Q: What does PBE give for W₂VN₃ (space group P6̄m2, No. 187)?
A: The mean atomic volume is 9.9 Å^3/atom.

Q: What does HSE06@PBE give for Na₂SbNbO₆ (space group R3̄, No. 148)?
A: The calculated band-gap energy is 4.59 eV.

Task: estimate the PBEsol result for CuAgCl₂ (space group R3̄m, No. 166).
Answer: lattice constant a 3.581 Å, c lattice constant 19.17 Å, crystal density 5.670 g cm⁻³ and nearest-neighbor distance averaged over all atoms 2.555 Å

Q: What does revPBE give for RbLiTa2O6 (space group Amm2)?
A: The directional harmonic mean hole mass ⟨1/mh*⟩⁻¹ is 1.614 m0.

Task: estimate the PBEsol result for TaHfC₂ (space group R3̄m, No. 166).
Answer: mean atomic volume 11.5 Å^3/atom

Task: estimate the MACE-MPA-0+D3(BJ) (machine-learned potential) result for AlGa₂Sb₃ (space group P3m1, No. 156).
Answer: formation energy -0.10 eV/atom

Task: estimate the LDA result for ordered SnS₀.₅Te₁.₅ (space group P3m1, No. 156) (remark: doubtful: it includes the strain energy of another functional's geometry).
Answer: formation energy -0.07 eV/atom

Task: estimate the HSE06 result for a freestanding sheet of BiSb₃S₆.
Answer: ionization energy 6.16 eV